Calculated properties

The (100) surface of HfTi2N2 in Immm (9.3 Å film) was studied in r2SCAN meta-GGA, where its average nearest-neighbor distance equals 2.067 Å, its vertical distance between the film's topmost and bottommost nuclei equals 7.673 Å and its minimum interatomic distance equals 2.005 Å.

Within DFT (PBEsol), the (100) Ir2PuSi2 surface in No. 129 (film 8.2 angstroms in thickness) (remark: not the ground state) is found to have an average nearest-neighbor distance of 2.506 Å, a vertical distance between the film's topmost and bottommost nuclei of 6.304 Å and a minimum interatomic distance of 2.359 Å.

A nanosheet of Nb3Se2 in No. 139 (2-layer-thick film) was studied in r2SCAN+D3(BJ), where its average nearest-neighbor distance equals 2.706 Å, its separation of the outermost nuclei along the surface normal equals 13.99 Å and its mean layer spacing equals 8.434 Å.

Within r2SCAN meta-GGA, the (010) AgSrBa2 surface in No. 62 (film 11.1 angstroms in thickness) is found to have an average nearest-neighbor distance of 3.350 Å, a vertical distance between the film's topmost and bottommost nuclei of 9.494 Å and a minimum interatomic distance of 3.332 Å.

the (010) CoFe3Mn surface in No. 65 (film 9.9 angstroms in thickness) was studied in DFT (PBEsol), where its average nearest-neighbor distance equals 2.384 Å, its vertical distance between the film's topmost and bottommost nuclei equals 7.928 Å and its minimum interatomic distance equals 2.344 Å.

the (110) SnPb3S2Se2 surface in No. 123 (film 14.9 angstroms in thickness) was studied in r2SCAN meta-GGA, where its average nearest-neighbor distance equals 2.852 Å, its vertical distance between the film's topmost and bottommost nuclei equals 12.08 Å and its minimum interatomic distance equals 2.780 Å.

Within r2SCAN meta-GGA, the (11-20) CuNbSe2 surface in No. 186 (film 8.8 angstroms in thickness) is found to have an average nearest-neighbor distance of 2.407 Å, a vertical distance between the film's topmost and bottommost nuclei of 7.834 Å and a minimum interatomic distance of 2.325 Å.

Within r2SCAN meta-GGA, the (110) surface of ScAg2Zn in P4mm (11.7 Å film) is found to have an average nearest-neighbor distance of 2.759 Å, a vertical distance between the film's topmost and bottommost nuclei of 9.574 Å and a minimum interatomic distance of 2.636 Å.

the (110) ZnScMg2 surface in No. 99 (film 17.8 angstroms in thickness) was studied in r2SCAN meta-GGA, where its average nearest-neighbor distance equals 2.887 Å, its vertical distance between the film's topmost and bottommost nuclei equals 15.89 Å and its minimum interatomic distance equals 2.779 Å.

the (100) NbTe4 surface in No. 124 (film 19.5 angstroms in thickness) was studied in r2SCAN meta-GGA, where its average nearest-neighbor distance equals 2.892 Å, its vertical distance between the film's topmost and bottommost nuclei equals 17.37 Å and its minimum interatomic distance equals 2.855 Å.

A (10-10) film of Mn3Cu4Ge2 (about 12 Å thick (on the ordered crystal's own axes), with Au for the outermost Cu) was studied in DFT (PBEsol), where its average nearest-neighbor distance equals 2.470 Å, its separation of the outermost nuclei along the surface normal equals 10.22 Å and its distance from a substituted site to the nearest host atom in the film equals 2.550 Å.

Within DFT (PBEsol), a slab cut parallel to the (110) plane of AlCe (~9 Å thick, outermost Ce replaced by Y) is found to have an average nearest-neighbor distance of 2.832 Å, a separation of the outermost nuclei along the surface normal of 7.262 Å and a distance from a substituted site to the nearest host atom in the film of 3.019 Å.

the (11-20) SrLi4As2 surface in No. 166 (film 6.6 angstroms in thickness) was studied in HSE06 hybrid DFT, where its average nearest-neighbor distance equals 2.570 Å, its vertical distance between the film's topmost and bottommost nuclei equals 4.429 Å and its minimum interatomic distance equals 2.398 Å.

Within r2SCAN meta-GGA, the (100) surface of CuSbSe in Pmn21 (5.7 Å film) is found to have an average nearest-neighbor distance of 2.462 Å, a vertical distance between the film's topmost and bottommost nuclei of 4.017 Å and a minimum interatomic distance of 2.378 Å.

Within r2SCAN meta-GGA, the (100) surface of LaAg2SnGe in I4mm (6.6 Å film) is found to have an average nearest-neighbor distance of 2.740 Å, a vertical distance between the film's topmost and bottommost nuclei of 5.348 Å and a minimum interatomic distance of 2.586 Å.

the (001) Ga2Sr2Ge surface in No. 12 (film 10.5 angstroms in thickness) was studied in r2SCAN meta-GGA, where its average nearest-neighbor distance equals 2.837 Å, its vertical distance between the film's topmost and bottommost nuclei equals 8.638 Å and its minimum interatomic distance equals 2.483 Å.

Within r2SCAN meta-GGA, the (100) surface of Hf2WTiO8 in Imm2 (10.0 Å film) is found to have an average nearest-neighbor distance of 1.944 Å, a vertical distance between the film's topmost and bottommost nuclei of 9.399 Å and a minimum interatomic distance of 1.759 Å.

A slab cut parallel to the (11-20) plane of W2C (~10 Å thick, outermost W replaced by Mo) was studied in DFT (PBEsol), where its average nearest-neighbor distance equals 2.072 Å, its separation of the outermost nuclei along the surface normal equals 8.949 Å and its distance from a substituted site to the nearest host atom in the film equals 2.035 Å.

Within r2SCAN meta-GGA, the (010) HgCu2SiSeTe3 surface in No. 8 (film 4.3 angstroms in thickness) is found to have an average nearest-neighbor distance of 2.437 Å, a vertical distance between the film's topmost and bottommost nuclei of 4.206 Å and a minimum interatomic distance of 2.335 Å.

The (110) surface of Sc2ZnAl in P4/mmm (4.7 Å film) was studied in r2SCAN meta-GGA, where its average nearest-neighbor distance equals 2.870 Å, its vertical distance between the film's topmost and bottommost nuclei equals 2.828 Å and its minimum interatomic distance equals 2.859 Å.

the (10-10) In5Sr surface in No. 191 (film 4.5 angstroms in thickness) was studied in r2SCAN meta-GGA, where its average nearest-neighbor distance equals 3.088 Å, its vertical distance between the film's topmost and bottommost nuclei equals 3.073 Å and its minimum interatomic distance equals 2.907 Å.

Within r2SCAN meta-GGA, the (11-20) Cu5Co3 surface in No. 166 (film 6.2 angstroms in thickness) is found to have an average nearest-neighbor distance of 2.403 Å, a vertical distance between the film's topmost and bottommost nuclei of 4.930 Å and a minimum interatomic distance of 2.307 Å.

Within HSE06 hybrid DFT, the (010) CdPb3SeTe3 surface in No. 38 (film 17.6 angstroms in thickness) is found to have an average nearest-neighbor distance of 2.923 Å, a vertical distance between the film's topmost and bottommost nuclei of 17.94 Å and a minimum interatomic distance of 2.660 Å.

The (10-10) surface of CdHgS2 in R-3m (7.1 Å film) was studied in r2SCAN meta-GGA, where its average nearest-neighbor distance equals 2.366 Å, its vertical distance between the film's topmost and bottommost nuclei equals 7.952 Å and its minimum interatomic distance equals 2.301 Å.